the Bethe-Salpeter equation for an X-ray absorption spectrum (on r²SCAN's bands) predicts that melilite-type Na₂LiBe₂F₇ (element: F, site: F2) (remark: at one of F's 3 sites) has a cross-section at the first peak of the F K edge by the Bethe-Salpeter equation of 1.68 Mb.

DFT-r2SCAN gives a (11-20)-oriented surface of CaCu5-type SrCu₅ a surface energy of 1.16 J/m2.

rev-vdW-DF2 predicts that La₄ZnTe₃ (Cmmm) has a formation energy of -1.25 eV/atom.

DFT-r2SCAN predicts that lithium orthoantimonate (P2/c) has a density of 4.55 g/cm³, an energy above competing phases of -42 meV/atom and a cohesive energy of 4.35 eV/atom.

DD-r²SCANH with spin-orbit coupling gives CaZn2O3 (Cmc21) an excess of the least direct gap over the band gap by DD-r2SCANH of 0.00 eV.

DFT-r2SCAN gives Cs₃Hg₆Tl (R-3m) a density of 7.29 g/cm³, an energy above competing phases of 33 meV/atom, a cohesive energy of 0.92 eV/atom and a states at Fermi level of 0.73 per eV per atom.

DFT-r2SCAN predicts that Sc₂TiN₃ (I4/mmm) has a phonon-limited resistivity at 300 K along the best direction in r2SCAN, with any correction for spin-orbit coupling of 14.80 μΩ cm.

HSE06+D3 gives Hg₄ZnSe₅ (R3m) a formation energy of -0.37 eV/atom.

DFT-r2SCAN predicts that K₂VS₂F (P-3m1) has a density of 2.92 g/cm³, an energy above competing phases of 34 meV/atom and a cohesive energy of 4.05 eV/atom.

DFT-r2SCAN gives Y3IrO (Cmcm) a bulk modulus of 103 GPa.

DFT-r2SCAN gives Ti₂Si₃ (Fmmm) a volume of 14.6 Å³/atom.

DFT-r2SCAN gives a (010)-oriented surface of ZrBi (Cmcm) a surface energy of 0.68 J/m2.

MPB, on r²SCAN+rVV10 with the gap of HSE06 gives Hg₂CdSeS₂ (Cmc2₁) a least pitch of two waveguides at 1550 nm of 1212 nm.

DFT-r2SCAN predicts that SrMg₂Zn₃ (Cmmm) (spin-orbit: if heavy) has a logarithmic mean energy of the phonons that couple of 13.2 meV and a product of λ and the phonons' mean square energy in r2SCAN, with any correction for spin-orbit coupling of 94 meV².

DFT-r2SCAN gives Ca₄RuN₄ (P-1) a bulk modulus of 99 GPa.

DFT-r2SCAN gives Sc₃ZrN₄ (Cmmm) a shear modulus of 175 GPa and a Young's modulus of 417 GPa.

DFT-HSE06 predicts that Sr₅Bi₂O₂ (Ima2) has a volume of 30.3 Å³/atom.

DFT-HSE06 predicts that ScTe₅ (P-1) has a calculated band gap of 0.69 eV.

Boltzmann transport with scattering in proportion to the density of states (r²SCAN's bands fitted to HSE06's, with spin-orbit coupling) predicts that Cu2MgGeTe4 (I-42m) (temperature: 300, bands: hse06, doping: 19) has a Seebeck coefficient with 10¹⁹ electrons per cm³ at 300 K, with scattering in proportion to the density of states of -182 μV/K and a Seebeck coefficient with 10¹⁹ holes per cm³ at 300 K, with scattering in proportion to the density of states of 199 μV/K.

DFT-r2SCAN gives Ti₂AlGe₃ (Amm2) a formation energy of -0.47 eV/atom.

Boltzmann equation in r²SCAN, with N's mass set to 56 gives W₅N₆ (P6₃/mcm) (temperature: 300, grain: 20, mass of: N, mass: 56.0) (remark: without scattering by electrons; metallic, and in good metals electrons carry most of the heat; the lattice part leaves out scattering by electrons, so may be too high) a lattice thermal conductivity along b at 300 K by the Boltzmann equation in r2SCAN, with one element's mass changed of 25.56 W/(m K), a lattice thermal conductivity along c at 300 K by the Boltzmann equation in r2SCAN, with one element's mass changed of 18.45 W/(m K) and a mean lattice thermal conductivity in grains of 20 nm at 300 K by the Boltzmann equation in r2SCAN, with one element's mass changed of 6.87 W/(m K).

DFT-r2SCAN predicts that Ba₅Pa₃O₁₂ (P-62m) has a bulk modulus of 92 GPa.

DFT-r2SCAN predicts that La₃IrSi₂ (Pnma) has a formation energy of -0.86 eV/atom.

isotropic Eliashberg theory in r²SCAN predicts that Sc₃Ge₂S (Immm) has a superconducting temperature by isotropic Eliashberg theory of 0.0 K.

r²SCAN+rVV10 predicts that CuAlSeS (I2₁2₁2₁) has a formation energy of -0.84 eV/atom.

r²SCAN+rVV10 predicts that Tl₂SnP₂S₆ (P-3m1) has a magnetic moment of 0.00 μB/atom.

DFT-HSE06 gives KAgHfTe₃ (P2₁/m) a lattice thermal conductivity in its best direction at 300 K by the Boltzmann equation in HSE06 of 1.38 W/(m K) and a rise in the lattice thermal conductivity in HSE06 at 300 K with one isotope of each element of 0.27 %.

r²SCANh predicts that Cu₂BeGeS₄ (I-42m) has a static dielectric constant of 8.8.

DFT-r2SCAN predicts that LaIr₂Al₂ (P4/nmm) has a density of 10.15 g/cm³, an energy above competing phases of -18 meV/atom, a cohesive energy of 6.04 eV/atom and a states at Fermi level of 0.41 per eV per atom.

DFT-r2SCAN gives ScHf₂C₃ (P-3m1) a magnetic moment of 0.00 μB/atom.

DFT-r2SCAN predicts that Nb₆Co₁₆Si₇ G phase has a magnetic moment of 0.00 μB/atom.

DFT-r2SCAN gives SrCoAl4 (Pmma) a magnetic moment of 0.00 μB/atom.